Calculated properties

Compound  Symmetry  Case  Theory  Result  experimental value
AlGa5PAs5  No. 6  neutral As-on-Ga antisite (As_Ga) (site 5 of 5), 24-site supercell  PBE+D3(BJ)  largest spin moment on one atom 0.000 μB  -
Ta2O5(110) slab  No. 65  11.1 Å thick  optB88-vdW  ionization energy 6.7 eV  -
orthorhombic SiP  No. 36  -  PBE+D3(BJ)  energy of formation -0.1 eV/atom  formation enthalpy -61.9 kJ/mol, or -0.321 eV/atom (298 K)
LuScSi2O7  C2  neutral Si vacancy, 33-atom cell  r2SCAN+rVV10  net spin moment of the cell 4 μB; largest spin moment on one atom 0.930 μB  -